r²SCAN gives HfFe3B2 [P6/mmm] an average QTAIM charge of Hf of 1.77 e, an average QTAIM charge of Fe of -0.07 e and an average QTAIM charge of B of -0.78 e. r²SCAN predicts that ZrFe2P2 [I4/mmm, tetragonal] has an electric field gradient (EFG) V_zz at phosphorus nuclei of 4.79 ×10²¹ V/m² and a η_Q(P) of 0.00. r²SCAN gives NiCuBi2 [P-3m1] a n(Bi 6p) per atom summed over filled states of 3.4 and an occupied Bi 6p band center relative to the Fermi level of -3.36 eV. r²SCAN gives V2MoIr [P4/mmm] a total magnetic moment per atom of 0.21 Bohr magnetons per atom. r²SCAN gives Mg4AuGa [R-3m, rhombohedral] an average QTAIM charge of Mg of 1.46 e, an average QTAIM charge of Au of -2.99 e and an average QTAIM charge of Ga of -2.87 e. r²SCAN gives CoTi4S8 [C2/m, monoclinic] a magnetic moment at the Co site of 1.82 μ_B. r²SCAN predicts that CuAl3 [Pnma, orthorhombic] has an abs. cross section per particle volume (small sphere in water, 400–700 nm) of 5.6 μm²/μm³ and an abs. cross section per particle volume (small sphere in water, 700–1350 nm) of 1.9 μm²/μm³. r²SCAN predicts that BaPtAl4 [Pmma, orthorhombic] has a CIE L* of 78, a CIELAB red-green coordinate a* of 1, a CIELAB b* (+ yellow, − blue) of -2 and a chroma C* of 2.